First-principles data

Within rMS-RPBEl, SrAuAl (space group Pnma) is found to have a computed band-gap energy of 0.00 eV.
Within HSE06, Fr3HI2 (space group P-3m1) is found to have a formation energy of -1.13 eV/atom.
HfTiAg (space group I4mm) was studied in PBEsol, where its compression modulus equals 125 GPa.
Within optPBE-vdW, InSb4Se7 (space group P-3m1) is found to have a volume of 28.2 Å³/atom.
Within PBEsol, Pd<sub>7</sub>Ge (space group No. 225) (under biaxial strain of -1.2% in the (001) plane) is found to have a near-Fermi-level density of states (DOS, window half-width ≈ 0.2 eV) of 1.277 states/eV per atom, an energy relative to the unstrained structure of 2.218 meV/atom and an average of the two in-plane principal stresses (tension taken as positive) of -1.987 GPa.
Ba<sub>3</sub>Bi<sub>2</sub> (space group No. 167) was studied in PBEsol, where its formation energy equals -0.87 eV/atom.
Within PBEsol, CrAl<sub>12</sub> (space group No. 204) is found to have a near-Fermi-level density of states (DOS, window half-width ≈ 0.4 eV) of 0.401 states/eV per atom, a Hill shear modulus of 59.70 GPa, a modulus of elasticity (Hill average) of 147.9 GPa, an elastic constant C<sub>11</sub> of 174.5 GPa, an elastic constant C<sub>12</sub> of 54.31 GPa and an elastic constant C<sub>44</sub> of 59.44 GPa.
double perovskite Sr2AlTaO6 (space group Fm-3m) (+1.5% biaxial strain in the (110) plane, other dimensions held) was studied in r²SCAN (remark: doubtful), where its harmonic average of the effective mass of holes over crystal directions equals 1.166 m_e.
IrTi<sub>7</sub> (space group No. 225) was studied in PET-OMAD-S (machine-learned potential), where its elastic constant C<sub>11</sub> equals 69.08 GPa, its elastic constant C<sub>12</sub> equals 165.2 GPa and its elastic constant C<sub>44</sub> equals 28.69 GPa.
CH3I (space group P21/c) was studied in PBEsol+D3(BJ), where its harmonic average of the effective mass of holes over crystal directions equals 1.504 m_e.
Within r²SCAN, In<sub>2</sub>CuVS<sub>4</sub> (space group No. 38) is found to have a formation energy of -0.61 eV/atom.
Within r²SCAN, MgZrSc<sub>5</sub>Sn (space group No. 38) is found to have a formation energy of -0.22 eV/atom.
Within OFR2, InSeBr (space group No. 156) is found to have an onset energy of strong light absorption (abs. coeff. 10/μm) of 2.590 eV, a 589 nm reflectivity of 24.43 %, a refractive index at a wavelength of 589 nm of 2.950, an optical extinction coefficient at a wavelength of 589 nm of 0.117, a refractive index at a wavelength of 193 nm of 1.606 and an optical extinction coefficient at a wavelength of 193 nm of 1.706.
Within HSE06, AlPb<sub>2</sub>TaO<sub>6</sub> (space group No. 225) is found to have a computed minimum direct band gap of 3.773 eV.
Within PET-MAD-S 1.6 (machine-learned potential), WInCl<sub>6</sub> (space group No. 216) is found to have a lowest ω<sub>opt</sub>(Γ) (< 0 if imaginary) of -26.65 cm^-1.
Within PBEsol, Ti<sub>3</sub>CoPt<sub>2</sub>Si<sub>3</sub> (space group No. 156) (under biaxial strain of +1% in the (0001) plane) is found to have a computed band-gap energy of 0.00 eV.
HfFe4Al8 (space group I4/mmm) (at 10 GPa) was studied in r²SCAN (remark: doubtful), where its orbital magnetic moment μ<sub>L</sub> of the most magnetic species equals 0.044 Bohr magnetons.
CuAs<sub>2</sub>O<sub>6</sub> (space group No. 2) was studied in CAM-B3LYP, where its computed band-gap energy equals 7.16 eV.
NiCuAl2 (space group P4/mmm) was studied in HSE06, where its near-Fermi-level density of states (DOS, window half-width ≈ 0.2 eV) equals 0.174 states/eV per atom and its average Fermi velocity equals 12.95 10⁵ m/s.
PuIn<sub>2</sub> (space group No. 65) (under biaxial strain of +1.5% in the (100) plane) was studied in PBEsol (remark: not the ground state), where its computed band-gap energy equals 0.00 eV.
CuMn<sub>2</sub>InTe<sub>4</sub> (space group No. 121) was studied in PBEsol, where its magnetization M equals 0.00 μB per atom.
Hf<sub>3</sub>Ni<sub>4</sub>Zn<sub>2</sub> (space group No. 12) was studied in AM05 (remark: doubtful: it includes the strain energy of another functional's geometry), where its formation energy equals -0.39 eV/atom.
PtZn<sub>2</sub>Al (space group No. 194) was studied in PET-OMat-S (machine-learned potential), where its formation energy equals -0.53 eV/atom.
PbSn<sub>4</sub>ZnSe<sub>6</sub> (space group No. 10) was studied in optB88-vdW, where its formation energy equals -0.52 eV/atom.
Within rSCAN, Sr<sub>2</sub>Pd<sub>4</sub>As<sub>3</sub>Pb (space group No. 115) (under biaxial strain of -1.5% in the (110) plane) is found to have a computed band-gap energy of 0.00 eV.
Within PBEsol, Rb2TiBrCl5 (space group I4mm) (+2.25% uniaxial strain along [110]) is found to have a volume of 28.0 Å³/atom.
Within HSE06, BaIrGa<sub>2</sub> (space group No. 63) (remark: doubtful) is found to have a near-Fermi-level density of states (DOS, window half-width ≈ 0.2 eV) of 0.393 states/eV per atom.
Within PET-OMat-S (machine-learned potential), BaVMnP<sub>2</sub> (space group No. 119) is found to have a Hill shear modulus of 39.86 GPa, a modulus of elasticity (Hill average) of 96.50 GPa, an elastic constant C<sub>11</sub> of 96.06 GPa, an elastic constant C<sub>12</sub> of 25.71 GPa, an elastic constant C<sub>13</sub> of 38.60 GPa and an elastic constant C<sub>33</sub> of 104.5 GPa.
ZrWN2 (space group P-6) was studied in r²SCAN, where its formation energy equals -1.17 eV/atom.
TaNb<sub>3</sub>As<sub>4</sub>Se<sub>4</sub> (space group No. 5) (pressurized to 10 GPa) was studied in r²SCAN, where its longest Nb bond length in the first coordination shell equals 2.958 Å and its volume change equals -7.028 %.
Nb<sub>3</sub>Cu (space group No. 223) (constrained to the Nb<sub>3</sub>Au lattice) was studied in HSE06, where its compression modulus equals 137 GPa.
Ta3Ni (space group Pm-3n) (on the lattice of Ta3Pd) was studied in AM05, where its magnetization M equals 0.00 μB per atom.